Calculated properties

According to LAK on r²SCAN geometries, a Ga atom (bonded to 5 O; 3.65 Å from the defect) at interstitial H (charge -1; as a hydroxyl; nearest metals Ga at 2.4 Å, Ga at 2.5 Å, In at 2.5 Å, Ga at 3.3 Å and Ga at 3.5 Å) in amorphous In-Ga-Zn oxide (In:Ga:Zn = 1:4:1) (remark: such values missed their lab check; a learned potential made the glass; the structure isn't a minimum in HSE06; metals trap two of the electrons, and in HSE06 such forms are almost never as stable as charge +1; includes a lasting rearrangement of the glass) has a C_Q(⁷¹Ga) of 14.7 MHz.

According to HSE06 on r²SCAN geometries, a Ga atom (bonded to 5 O; 3.70 Å from the defect) at an O vacancy (charge 0; the missing O was bonded to 3 Ga; nearest metals Ga at 1.5 Å, Ga at 1.8 Å, Ga at 2.4 Å, Ga at 2.9 Å and In at 3.6 Å) in In-Ga-O in the amorphous phase (In:Ga at. ratio 1:5) (remark: such values missed their lab check; a learned potential made the glass) has a C_Q(⁷¹Ga) of 19.2 MHz.

According to r²SCAN, a Ga atom (bonded to 4 O; 3.97 Å from the defect) at an O vacancy holding one H (charge +1; as H on metal; the missing O was bonded to 1 In and 2 Ga; nearest metals Ga at 1.7 Å, In at 2.2 Å, Ga at 2.4 Å, In at 3.2 Å and Ga at 3.6 Å) in amorphous In-Ga oxide (In:Ga = 1:2) (remark: such values missed their lab check; a learned potential made the glass) has a C_Q(⁷¹Ga) of -18.4 MHz and an electric field gradient asymmetry parameter of 0.70.

According to LAK on r²SCAN geometries, a Ga atom (bonded to 4 O at 1.83 to 1.85 Å) (the higher in coupling of 2 such) in Ga-Zn-O in the amorphous phase (Ga:Zn at. ratio 5:1) (defect-free, melt-quenched sample 6) (remark: such values missed their lab check; a learned potential made the glass; the sign means little, as η is near 1) has a C_Q(⁷¹Ga) of -14.8 MHz.

At the LAK on r²SCAN geometries level, a Ga atom (bonded to 4 O at 1.82 to 1.86 Å) (the 4th highest in coupling of 4 such) in Ga-Zn-O in the amorphous phase (Ga:Zn at. ratio 2:1) (defect-free, melt-quenched sample 8) (remark: such values missed their lab check; a learned potential made the glass) shows a C_Q(⁷¹Ga) of -14.7 MHz.

According to HSE06 on r²SCAN geometries, a Ga atom (bonded to 5 O; 3.88 Å from the defect) at an O vacancy (charge +2; the missing O was bonded to 3 Ga; nearest metals Ga at 1.8 Å, Ga at 2.1 Å, Ga at 2.4 Å, Ga at 2.8 Å and Ga at 3.3 Å) in amorphous Ga₂O₃ (a-Ga₂O₃) (remark: such values missed their lab check; a learned potential made the glass; the structure isn't a minimum in HSE06; includes a lasting rearrangement of the glass) has a C_Q(⁷¹Ga) of 14.1 MHz.